Simulation summary

According to PBE+D3(BJ), ordered MoS1.5Se0.5 (P3m1) (at a pressure of 1.5 GPa) has a cell volume per atom of 17 Å³/atom.